First-principles data

[r2SCAN+rVV10] LaRhGe (space group Pmmn, #59): average volume per atom = 21.6 Å³ per atom
[r2SCAN+rVV10] AgNbSe3 (space group Cmcm, #63): average volume per atom = 21.1 Å³ per atom
[r2SCAN+rVV10] rock-salt lanthanum antimonide (100): specific surface energy = 0.68 J/m^2
[r²SCAN] BaLa2Se4 (space group I-42d, #122): mass density = 6.02 g/cc, E_hull (compound itself excluded from the hull) = 15 meV atom⁻¹, cohesive energy = 5.22 eV per atom
[a search for surface states (r2SCAN)] Y2O2Te (space group I4/mmm): theoretical total extent of surface states into the band gap = 0.07 eV, theoretical energy by which filled surface states extend into the bandgap = 0.00 eV, theoretical extension of empty surface states into the gap from the conduction band edge = 0.07 eV
[HSE] ThClF3 (space group Pnma, #62): theoretical minimum vertical gap between the valence and conduction bands = 6.17 eV
[HSE] Ga2Al2SeS5 (space group P2/m, #10): theoretical bandgap energy = 2.49 eV
[HSE (33% exact exchange) defect and phase energies in mass action] GaP:Be (N_Be = 10^15.6 cm⁻³, T_growth = 750 °C, anion share = 0): μ − μ_sat = -0.931 eV
[r²SCAN] CaCo3 (space group R-3m, #166): net spin moment = 1.17 μ_B/atom
[r²SCAN] Ti2NbMo2Cu3 (space group P4/mmm, #123): mass density = 8.10 g/cc, E_hull (compound itself excluded from the hull) = 47 meV atom⁻¹, cohesive energy = 4.93 eV per atom, density of states at the Fermi level = 0.49 per eV per atom
[GGA-PBE] ditungsten boride (211) (space group I4/mcm, #140): WF = 4.78 eV
[Quantum ESPRESSO (PBE)] 2H-Al3GaN4 layer (10 µm, 2.9e16 cm⁻³ doping): reverse breakdown voltage = 1650 V, critical breakdown field = 4.53 MV/cm, log10 of the tunneling current at the breakdown voltage = -4.92 A/cm², field at which the electron impact ionization coefficient reaches 10⁴ cm⁻¹ = 5.21 MV/cm, v_drift of electrons at breakdown = 0.875 10⁷ cm/s